Compound & Space group & Case & Method & Remark & Result \\
\hline
tetragonal RhCo2 & No. 129 & (001) slab, slab thickness = 10.4 Å & optPBE-vdW & - & net spin moment 1.3 μB per atom \\
monoclinic Mn2Pd6Ag & No. 12 & (100) slab, slab thickness = 4.1 Å & PBEsol+DMFT & not the ground state & largest screened d-shell local moment in the paramagnetic phase 4.271 Bohr magnetons; largest instantaneous d-shell magnetic moment 4.326 Bohr magnetons \\